According to HSE06 ΔSCF on r²SCAN+rVV10 geometries, an Al atom (in C2H7AlN; bonded to N and C, and to 2 N of the surface) of the adsorbed product of the step N-AlEt2* + NH3 → N-AlEt(NH2)* + C2H6 (earlier: AlEt3 monomer binds at N-H and loses Et as C2H6) on (10-10)-oriented AlN whose outermost Al atoms each carry one NH2 and whose outermost N atoms each carry one H (surface coverage 1.08 nm⁻²) (remark: its lab check passed, but had no case like this; the product may have lower forms) has a core-level Al 2p3/2 binding-energy shift (relative to the substrate's own line) of -0.19 eV.
According to r²SCAN ΔSCF on r²SCAN+rVV10 geometries, a surface Al atom (bonded to 4 O and F, and to F of the adsorbate; 1.7 Å below the adsorbate-free surface's top heavy atom) beside intact adsorbed XeF2 on amorphous Al2O3 with 7.2 F atoms/nm² (surface coverage 0.90 nm⁻²) (remark: its lab check passed, but had no case like this; one small patch, and a learned potential made the glass; the surface is metastable, as it has a lower form; at best metastable, as a reacted form is lower) has a core-level Al 2p3/2 binding-energy shift (relative to the substrate's own line) of 0.75 eV, an initial-state part of the Al 2p3/2 shift (relative to the substrate's own line) of 0.57 eV and a final-state (screening) part of the Al 2p3/2 shift (relative to the substrate's own line) of 0.18 eV.
At the PBEsol ΔSCF on r²SCAN+rVV10 geometries level, a surface Al atom (bonded to 6 Ni and 2 Al, and to O of the adsorbate; 0.2 Å above the adsorbate-free surface's top heavy atom) beside intact adsorbed Si(OEt)4 on bare NiAl(110) (coverage 1.08 per nm²) (remark: its lab check passed, but had no case like this; partly dissociated, with a bond stretched by over 18%) shows a core-level Al 2p3/2 binding-energy shift (relative to the substrate's own line) of 0.44 eV.
According to PBEsol ΔSCF on r²SCAN+rVV10 geometries, a surface Al atom (bonded to 6 Ru and 2 Al, and to O of the adsorbate; 0.2 Å above the adsorbate-free surface's top heavy atom) beside reacted AlMe2(OiPr) (split into C4H10AlO (on Al and Ru) and CH3 (on Ru)) on RuAl(110) (clean surface) (surface coverage 1.00 nm⁻²) (remark: its lab check passed, but had no case like this; other products may be lower) has a core-level Al 2p3/2 binding-energy shift (relative to the substrate's own line) of 0.69 eV.